Computed values

Al4NP3 (P3m1) by DFT (PBEsol) => formation energy -0.57 eV atom⁻¹